DFT results

* cubic silver phosphate: r2SCAN cohesive energy 4.13 eV per atom
* Mn5Si3-type pentatitanium trisilicide, structure relaxed at the r²SCAN level: RPA cohesive energy 5.28 eV per atom
* half-Heusler MnNiSb: r2SCAN cohesive energy 3.84 eV per atom
* rock-salt strontium sulfide in Fm-3m: r2SCAN cohesive energy 4.83 eV per atom; vs experiment: cohesive energy 910 kJ/mol (heats of formation)
* cubic perovskite calcium zirconate, structure relaxed at the r²SCAN level: diffusion Monte Carlo cohesive energy 6.67 eV per atom
* NaCl-type strontium selenide: r2SCAN+rVV10 cohesive energy 4.71 eV per atom; vs experiment: cohesive energy 776 kJ/mol (heats of formation)
* C15 TaV2 in Fd-3m: r2SCAN+rVV10 cohesive energy 6.19 eV per atom
* B9BaLiO15 in R-3c: r2SCAN+rVV10 cohesive energy 6.70 eV per atom
* beryllium carbide in Fm-3m, structure relaxed at the r²SCAN level: AFQMC cohesive energy 5.18 eV per atom; vs experiment: cohesive energy 5.12 eV per atom (cubic, atomization energy from thermochemical data at 298 K)
* beryllium in P6_3/mmc: r2SCAN+rVV10 cohesive energy 3.89 eV per atom; vs experiment: cohesive energy 3.33 eV per atom (0 K)
* Co2GaTi in Fm-3m, structure relaxed at the r²SCAN level: RPA cohesive energy 4.36 eV per atom
* double perovskite strontium yttrium niobate: r2SCAN+rVV10 cohesive energy 6.66 eV per atom
* InBr in Cmcm, on the r2SCAN+rVV10 structure: diffusion Monte Carlo cohesive energy 2.69 eV per atom
* monoclinic tungsten dioxide in P2_1/c: r2SCAN cohesive energy 6.63 eV per atom; vs experiment: cohesive energy 6.63 eV per atom (atomization enthalpy at 298 K, from measured heats, thermochemical cycle)
* LaCuOS in P4/nmm: r2SCAN cohesive energy 5.67 eV per atom
* CsCl-type AuY, structure relaxed at the r²SCAN level: RPA cohesive energy 4.63 eV per atom